DFT results

Calculations on an isolated pair of neutral Ar and Xe atoms (lowest electronic state found, relative to the separate atoms) with scalar-relativistic ωB97M-V (remark: the same calculation in r2SCAN missed its lab check on noble gases' repulsion below 80 eV) yield a two-body interaction energy at 3.25 Å separation of 0.120 eV, a two-body interaction energy at 3.5 Å separation of 0.029 eV and a two-body interaction energy at 3.75 Å separation of -0.003 eV. With scalar-relativistic ωB97M-V, we obtain for an isolated pair of neutral C and Si atoms (lowest electronic state found, relative to the separate atoms) (remark: not checked against measurements) a two-body interaction energy at 0.3 Å separation of 918.3 eV, a two-body interaction energy at 0.35 Å separation of 639.8 eV, a two-body interaction energy at 0.4 Å separation of 454.0 eV, a two-body interaction energy at 0.45 Å separation of 328.3 eV, a two-body interaction energy at 0.5 Å separation of 242.1 eV and a two-body interaction energy at 0.6 Å separation of 139.4 eV. Calculations on the isolated neutral Si–Zr diatomic system (lowest-energy electronic solution found, vs. two non-interacting atoms) with scalar-relativistic ωB97M-V (remark: not checked against measurements) yield a two-body interaction energy at 1.1 Å separation of 71.35 eV, a two-body interaction energy at 1.2 Å separation of 46.01 eV, a two-body interaction energy at 1.3 Å separation of 29.26 eV, a two-body interaction energy at 1.4 Å separation of 18.31 eV, a two-body interaction energy at 1.5 Å separation of 11.08 eV and a two-body interaction energy at 1.6 Å separation of 6.419 eV. Calculations on the isolated neutral Ni–Zn diatomic system (lowest-energy electronic solution found, vs. two non-interacting atoms) with scalar-relativistic PBE0 (remark: not checked against measurements) yield a two-body interaction energy at 0.6 Å separation of 691.1 eV, a two-body interaction energy at 0.7 Å separation of 410.6 eV, a two-body interaction energy at 0.8 Å separation of 247.6 eV, a two-body interaction energy at 0.9 Å separation of 148.9 eV, a two-body interaction energy at 1 Å separation of 91.21 eV and a two-body interaction energy at 1.1 Å separation of 56.54 eV. Calculations on an isolated pair of neutral Cd and I atoms (lowest electronic state found, relative to the separate atoms) with scalar-relativistic CCSD(T) (remark: not checked against measurements) yield a two-body interaction energy at 1 Å separation of 295.2 eV, a two-body interaction energy at 1.1 Å separation of 187.8 eV, a two-body interaction energy at 1.2 Å separation of 120.7 eV, a two-body interaction energy at 1.3 Å separation of 78.54 eV, a two-body interaction energy at 1.4 Å separation of 51.68 eV and a two-body interaction energy at 1.5 Å separation of 34.19 eV. Calculations on an isolated pair of neutral Ir and Hg atoms (lowest electronic state found, relative to the separate atoms) with scalar-relativistic MP2 (remark: not checked against measurements; lacks spin-orbit coupling, which matters here; less sure, as one determinant describes the pair poorly) yield a two-body interaction energy at 1.3 Å separation of 93.86 eV and a two-body interaction energy at 2 Å separation of 3.511 eV. With scalar-relativistic CCSD(T), we obtain for the isolated neutral Ba–Bi diatomic system (lowest-energy electronic solution found, vs. two non-interacting atoms) (remark: not checked against measurements) a two-body interaction energy at 1 Å separation of 408.4 eV and a two-body interaction energy at 1.1 Å separation of 269.7 eV. Calculations on the isolated neutral Na–W diatomic system (lowest-energy electronic solution found, vs. two non-interacting atoms) with scalar-relativistic MP2 (remark: not checked against measurements; lacks spin-orbit coupling, which matters here; less sure, as one determinant describes the pair poorly) yield a two-body interaction energy at 1.6 Å separation of 9.176 eV, a two-body interaction energy at 1.8 Å separation of 4.355 eV, a two-body interaction energy at 2 Å separation of 1.867 eV, a two-body interaction energy at 2.2 Å separation of 0.519 eV, a two-body interaction energy at 2.4 Å separation of -0.194 eV and a two-body interaction energy at 2.6 Å separation of -0.536 eV. With scalar-relativistic r²SCAN, we obtain for the isolated neutral Ar–Tl diatomic system (lowest-energy electronic solution found, vs. two non-interacting atoms) (remark: not checked against measurements) a two-body interaction energy at 0.7 Å separation of 695.1 eV, a two-body interaction energy at 0.8 Å separation of 421.5 eV and a two-body interaction energy at 0.9 Å separation of 264.9 eV. Calculations on the isolated neutral Rb–Pb diatomic system (lowest-energy electronic solution found, vs. two non-interacting atoms) with scalar-relativistic CCSD(T) (remark: not checked against measurements) yield a two-body interaction energy at 0.45 Å separation of 5023.0 eV, a two-body interaction energy at 0.5 Å separation of 3583.3 eV, a two-body interaction energy at 0.6 Å separation of 1961.5 eV, a two-body interaction energy at 0.7 Å separation of 1158.6 eV, a two-body interaction energy at 0.8 Å separation of 707.4 eV and a two-body interaction energy at 0.9 Å separation of 439.7 eV. With scalar-relativistic CCSD(T), we obtain for an isolated pair of neutral Ge and Pd atoms (lowest electronic state found, relative to the separate atoms) (remark: not checked against measurements) a two-body interaction energy at 1.4 Å separation of 21.44 eV, a two-body interaction energy at 1.5 Å separation of 11.75 eV, a two-body interaction energy at 1.6 Å separation of 5.648 eV, a two-body interaction energy at 1.8 Å separation of -0.486 eV and a two-body interaction energy at 2 Å separation of -2.576 eV. With scalar-relativistic PBE0, we obtain for the isolated neutral K–Hf diatomic system (lowest-energy electronic solution found, vs. two non-interacting atoms) (remark: not checked against measurements) a two-body interaction energy at 0.7 Å separation of 585.1 eV, a two-body interaction energy at 0.8 Å separation of 356.6 eV and a two-body interaction energy at 0.9 Å separation of 222.4 eV. With scalar-relativistic MP2, we obtain for the isolated neutral Cl–Ta diatomic system (lowest-energy electronic solution found, vs. two non-interacting atoms) (remark: not checked against measurements; lacks spin-orbit coupling, which matters here) a two-body interaction energy at 1.6 Å separation of 4.964 eV. Calculations on the isolated neutral Li–Pd diatomic system (lowest-energy electronic solution found, vs. two non-interacting atoms) with scalar-relativistic MP2 (remark: not checked against measurements) yield a two-body interaction energy at 0.35 Å separation of 818.3 eV, a two-body interaction energy at 0.4 Å separation of 572.6 eV, a two-body interaction energy at 0.45 Å separation of 409.8 eV, a two-body interaction energy at 0.5 Å separation of 299.9 eV, a two-body interaction energy at 0.6 Å separation of 170.6 eV and a two-body interaction energy at 0.7 Å separation of 102.3 eV. Calculations on the isolated neutral He–Cr diatomic system (lowest-energy electronic solution found, vs. two non-interacting atoms) with scalar-relativistic CCSD(T) (remark: not checked against measurements) yield a two-body interaction energy at 0.3 Å separation of 492.7 eV, a two-body interaction energy at 0.35 Å separation of 336.6 eV, a two-body interaction energy at 0.4 Å separation of 236.4 eV, a two-body interaction energy at 0.45 Å separation of 170.7 eV, a two-body interaction energy at 0.5 Å separation of 126.5 eV and a two-body interaction energy at 0.6 Å separation of 74.67 eV. With scalar-relativistic PBE0, we obtain for an isolated pair of neutral Kr and Os atoms (lowest electronic state found, relative to the separate atoms) (remark: not checked against measurements; lacks spin-orbit coupling, which matters here) a two-body interaction energy at 1.8 Å separation of 7.317 eV, a two-body interaction energy at 2 Å separation of 3.262 eV, a two-body interaction energy at 2.2 Å separation of 1.727 eV, a two-body interaction energy at 2.4 Å separation of 0.855 eV, a two-body interaction energy at 2.6 Å separation of 0.456 eV and a two-body interaction energy at 2.8 Å separation of 0.263 eV. Calculations on the isolated neutral Zn–Y diatomic system (lowest-energy electronic solution found, vs. two non-interacting atoms) with scalar-relativistic PBE0 (remark: not checked against measurements) yield a two-body interaction energy at 0.25 Å separation of 11816.7 eV, a two-body interaction energy at 0.3 Å separation of 7589.9 eV, a two-body interaction energy at 0.35 Å separation of 5085.8 eV, a two-body interaction energy at 0.4 Å separation of 3551.4 eV, a two-body interaction energy at 0.45 Å separation of 2529.1 eV and a two-body interaction energy at 0.5 Å separation of 1849.9 eV. Calculations on the isolated neutral Kr–Cs diatomic system (lowest-energy electronic solution found, vs. two non-interacting atoms) with scalar-relativistic Hartree-Fock (remark: not checked against measurements) yield a two-body interaction energy at 0.7 Å separation of 1001.1 eV, a two-body interaction energy at 0.8 Å separation of 614.9 eV, a two-body interaction energy at 0.9 Å separation of 397.1 eV, a two-body interaction energy at 1 Å separation of 269.6 eV, a two-body interaction energy at 1.1 Å separation of 189.1 eV and a two-body interaction energy at 1.2 Å separation of 135.1 eV. With scalar-relativistic ωB97M-V, we obtain for an isolated pair of neutral Ta and Pt atoms (lowest electronic state found, relative to the separate atoms) (remark: not checked against measurements) a two-body interaction energy at 0.45 Å separation of 7511.3 eV, a two-body interaction energy at 0.5 Å separation of 5283.1 eV, a two-body interaction energy at 0.6 Å separation of 2666.9 eV, a two-body interaction energy at 0.7 Å separation of 1454.0 eV, a two-body interaction energy at 0.8 Å separation of 827.5 eV and a two-body interaction energy at 0.9 Å separation of 484.1 eV. With scalar-relativistic PBE0, we obtain for the isolated neutral V–Br diatomic system (lowest-energy electronic solution found, vs. two non-interacting atoms) (remark: not checked against measurements) a two-body interaction energy at 1.2 Å separation of 49.01 eV, a two-body interaction energy at 1.3 Å separation of 31.16 eV, a two-body interaction energy at 1.4 Å separation of 19.44 eV, a two-body interaction energy at 1.5 Å separation of 11.61 eV, a two-body interaction energy at 1.6 Å separation of 6.309 eV and a two-body interaction energy at 1.8 Å separation of 0.047 eV. Calculations on the isolated neutral O–Fe diatomic system (lowest-energy electronic solution found, vs. two non-interacting atoms) with scalar-relativistic ωB97M-V (remark: not checked against measurements) yield a two-body interaction energy at 0.4 Å separation of 849.1 eV, a two-body interaction energy at 0.45 Å separation of 600.3 eV, a two-body interaction energy at 0.5 Å separation of 420.4 eV, a two-body interaction energy at 0.6 Å separation of 212.4 eV, a two-body interaction energy at 0.7 Å separation of 112.7 eV and a two-body interaction energy at 0.8 Å separation of 62.41 eV. Calculations on the isolated neutral Se–Cs diatomic system (lowest-energy electronic solution found, vs. two non-interacting atoms) with scalar-relativistic ωB97M-V (remark: not checked against measurements) yield a two-body interaction energy at 1.3 Å separation of 74.31 eV, a two-body interaction energy at 1.4 Å separation of 50.90 eV, a two-body interaction energy at 1.5 Å separation of 34.71 eV, a two-body interaction energy at 1.6 Å separation of 23.59 eV, a two-body interaction energy at 1.8 Å separation of 10.53 eV and a two-body interaction energy at 2 Å separation of 3.972 eV. With scalar-relativistic Hartree-Fock, we obtain for an isolated pair of neutral Br and W atoms (lowest electronic state found, relative to the separate atoms) (remark: not checked against measurements; lacks spin-orbit coupling, which matters here) a two-body interaction energy at 1.8 Å separation of 5.519 eV, a two-body interaction energy at 2 Å separation of 0.447 eV and a two-body interaction energy at 2.2 Å separation of -1.697 eV. With scalar-relativistic PBE0, we obtain for an isolated pair of neutral P and Sn atoms (lowest electronic state found, relative to the separate atoms) (remark: not checked against measurements) a two-body interaction energy at 2 Å separation of -1.839 eV and a two-body interaction energy at 2.2 Å separation of -2.660 eV. With scalar-relativistic Hartree-Fock, we obtain for the isolated neutral In–Au diatomic system (lowest-energy electronic solution found, vs. two non-interacting atoms) (remark: not checked against measurements) a two-body interaction energy at 1.5 Å separation of 38.74 eV, a two-body interaction energy at 1.6 Å separation of 24.99 eV, a two-body interaction energy at 1.8 Å separation of 9.700 eV, a two-body interaction energy at 2 Å separation of 3.029 eV, a two-body interaction energy at 2.2 Å separation of 0.189 eV and a two-body interaction energy at 2.4 Å separation of -0.941 eV. With scalar-relativistic ωB97M-V, we obtain for the isolated neutral Ar–Zr diatomic system (lowest-energy electronic solution found, vs. two non-interacting atoms) (remark: not checked against measurements) a two-body interaction energy at 1.2 Å separation of 61.48 eV, a two-body interaction energy at 1.3 Å separation of 42.22 eV, a two-body interaction energy at 1.4 Å separation of 29.32 eV, a two-body interaction energy at 1.5 Å separation of 20.44 eV, a two-body interaction energy at 1.6 Å separation of 14.30 eV and a two-body interaction energy at 1.8 Å separation of 6.766 eV. Calculations on the isolated neutral Li–Ti diatomic system (lowest-energy electronic solution found, vs. two non-interacting atoms) with scalar-relativistic PBE0 (remark: not checked against measurements) yield a two-body interaction energy at 0.3 Å separation of 688.1 eV, a two-body interaction energy at 0.35 Å separation of 474.1 eV, a two-body interaction energy at 0.4 Å separation of 336.7 eV, a two-body interaction energy at 0.45 Å separation of 246.7 eV, a two-body interaction energy at 0.5 Å separation of 186.2 eV and a two-body interaction energy at 0.6 Å separation of 113.6 eV. With scalar-relativistic r²SCAN, we obtain for the isolated neutral I–Ba diatomic system (lowest-energy electronic solution found, vs. two non-interacting atoms) (remark: not checked against measurements) a two-body interaction energy at 0.8 Å separation of 808.5 eV, a two-body interaction energy at 0.9 Å separation of 523.4 eV, a two-body interaction energy at 1 Å separation of 346.1 eV, a two-body interaction energy at 1.1 Å separation of 236.9 eV, a two-body interaction energy at 1.2 Å separation of 166.5 eV and a two-body interaction energy at 1.3 Å separation of 119.0 eV. Calculations on the isolated neutral Al–S diatomic system (lowest-energy electronic solution found, vs. two non-interacting atoms) with scalar-relativistic MP2 (remark: not checked against measurements) yield a two-body interaction energy at 0.4 Å separation of 1019.6 eV, a two-body interaction energy at 0.45 Å separation of 770.9 eV, a two-body interaction energy at 0.5 Å separation of 567.4 eV, a two-body interaction energy at 0.6 Å separation of 320.1 eV, a two-body interaction energy at 0.7 Å separation of 192.8 eV and a two-body interaction energy at 0.8 Å separation of 122.9 eV. Calculations on the isolated neutral Ge–Cd diatomic system (lowest-energy electronic solution found, vs. two non-interacting atoms) with scalar-relativistic Hartree-Fock (remark: not checked against measurements) yield a two-body interaction energy at 2.4 Å separation of 0.106 eV. Calculations on an isolated pair of neutral Zr and Xe atoms (lowest electronic state found, relative to the separate atoms) with scalar-relativistic CCSD(T) (remark: not checked against measurements) yield a two-body interaction energy at 0.35 Å separation of 8396.1 eV, a two-body interaction energy at 0.4 Å separation of 5764.2 eV, a two-body interaction energy at 0.45 Å separation of 4141.0 eV, a two-body interaction energy at 0.5 Å separation of 3085.4 eV, a two-body interaction energy at 0.6 Å separation of 1788.6 eV and a two-body interaction energy at 0.7 Å separation of 1049.5 eV. Calculations on the isolated neutral C–In diatomic system (lowest-energy electronic solution found, vs. two non-interacting atoms) with scalar-relativistic Hartree-Fock (remark: not checked against measurements) yield a two-body interaction energy at 0.45 Å separation of 847.8 eV, a two-body interaction energy at 0.5 Å separation of 634.5 eV, a two-body interaction energy at 0.6 Å separation of 357.7 eV, a two-body interaction energy at 0.7 Å separation of 206.9 eV, a two-body interaction energy at 0.8 Å separation of 125.1 eV and a two-body interaction energy at 0.9 Å separation of 78.84 eV.